[r2SCAN + SOC] ordered CuIn0.5Al0.5SeS (C2) (remark: The undoped crystal's own electrons and holes change the coefficient by 10 μV/K or more up to 10¹⁸ per cm³ at 900 K, and the second set's often at heavier doping and lower temperature too. Those values hang on the gap, and on giving electrons and holes the same relaxation time. r2SCAN usually makes a gap too narrow. HSE06 gives these bands a gap of 1.71 eV): undoped Seebeck coefficient (600 K) = -580 μV/K, undoped Seebeck coefficient (900 K) = -387 μV/K
[r2SCAN+rVV10] Mg2TeSe (P3m1): rms displacement along one axis at 0 K (Mg) = 0.063 Å, rms displacement along one axis at 0 K (Te) = 0.044 Å, rms displacement along one axis at 0 K (Se) = 0.047 Å
[DFT (r2SCAN)] Mg2TaN3 (Cmc21) (remark: signs depend on the cell's orientation): ions' part of the Pockels coefficient (r33) = 0.15 pm/V, ions' part of the Pockels coefficient (r42) = 0.35 pm/V, ions' part of the Pockels coefficient (r23) = 0.14 pm/V, ions' part of the Pockels coefficient (r51) = -0.12 pm/V, ions' part of the Pockels coefficient (r13) = -0.21 pm/V
[r2SCAN + SOC] MoN2 (P-6m2), electrons (remark: The undoped crystal's own electrons and holes change the coefficient by 10 μV/K or more up to 10¹⁸ per cm³ at 900 K, and the second set's often at heavier doping and lower temperature too. Those values hang on the gap, and on giving electrons and holes the same relaxation time. r2SCAN usually makes a gap too narrow. HSE06 gives these bands a gap of 1.17 eV): Seebeck coefficient at 600 K (doping 1e+18 per cm³) = -674 μV/K, Seebeck coefficient at 600 K (doping 1e+19 per cm³) = -477 μV/K, Seebeck coefficient at 600 K (doping 1e+20 per cm³) = -291 μV/K, Seebeck coefficient at 600 K (doping 1e+21 per cm³) = -154 μV/K
[DFT (PBEsol)] Ti2S (Pnnm): superconducting temperature at other mu star (0.10) = 0.48 K, superconducting temperature at other mu star (0.16) = 0.00 K
[r2SCAN + SOC] NbO2 (P2/c), electrons (remark: The undoped crystal's own electrons and holes change the coefficient by 10 μV/K or more up to 10²¹ per cm³ at 300 K, up to 10²¹ at 600 K and up to 10²¹ at 900 K, and the second set's often at heavier doping and lower temperature too. Those values, of which some even have their sign reversed, hang on the overlap, and on giving electrons and holes the same relaxation time. r2SCAN can close a real gap): Seebeck coefficient at 600 K (doping 1e+18 per cm³) = 1 μV/K, Seebeck coefficient at 600 K (doping 1e+19 per cm³) = 1 μV/K, Seebeck coefficient at 600 K (doping 1e+20 per cm³) = -1 μV/K, Seebeck coefficient at 600 K (doping 1e+21 per cm³) = -20 μV/K
[DFT (r2SCAN)] Mg2InSbN4 (Pmn21): vibrational free energy (50 K) = 72 meV/atom, vibrational free energy (100 K) = 71 meV/atom, vibrational free energy (200 K) = 63 meV/atom, vibrational free energy (298 K) = 49 meV/atom, vibrational free energy (600 K) = -30 meV/atom, vibrational free energy (1000 K) = -190 meV/atom
[r2SCAN + SOC] Bi2Te2S (P21/m), free holes (remark: The undoped crystal's own electrons and holes change the coefficient by 10 μV/K or more up to 10¹⁹ per cm³ at 300 K, up to 10²⁰ at 600 K and up to 10²¹ at 900 K, and the second set's often at heavier doping and lower temperature too. Those values, of which some even have their sign reversed, hang on the gap, and on giving electrons and holes the same relaxation time. r2SCAN usually makes a gap too narrow. HSE06 gives these bands a gap of 0.18 eV): Seebeck coefficient at 900 K (doping 1e+18 per cm³) = -149 μV/K, Seebeck coefficient at 900 K (doping 1e+19 per cm³) = -145 μV/K, Seebeck coefficient at 900 K (doping 1e+20 per cm³) = -92 μV/K, Seebeck coefficient at 900 K (doping 1e+21 per cm³) = 119 μV/K
[r2SCAN+U] A-site-ordered perovskite YMn3Al4O12, T/K = 600: cubic forces at classical thermal displacements percent of harmonic = 16, four phonon percent of heat carrying phonons scattering = 12, tunnelling percent of conductivity = 20
[DFT (r2SCAN)] AgB2O4 (I-42d) (remark: without LO-TO splitting): highest zone-center phonon frequency = 1136 cm-1
[DFT (r2SCAN)] K2SbF5 (Cmcm) (remark: has imaginary modes): static dielectric constant = 7.5
[DFT (r2SCAN)] Sr2PtRuO6 (C2/m) (remark: may be too low, without LO-TO splitting): highest phonon frequency = 729 cm-1
[r2SCAN+U] Ca2AlVO5 (Cm), T/K = 600: frequency below which heat is carried in 100 nm grains (50%) = 111 cm-1, frequency below which heat is carried in 100 nm grains (90%) = 518 cm-1
[DFT (r2SCAN)] ordered Hf0.25Zr0.75O2 (P-1): nearest neighbours (Hf–O) = 2.05 Å, nearest neighbours (Zr–O) = 2.05 Å
[r2SCAN+U] BaNi(SeO4)2 (R-3), T/K = 600: lattice thermal conductivity within one 100 nm grain (a) = 1.5 W/(m K), lattice thermal conductivity within one 100 nm grain (b) = 1.5 W/(m K), lattice thermal conductivity within one 100 nm grain (c) = 0.98 W/(m K)
[r2SCAN and r2SCAN+rVV10] tungsten tetrabromide oxide (I4): refractive indices for light polarised (across c) = 2.540, refractive indices for light polarised (along c) = 2.312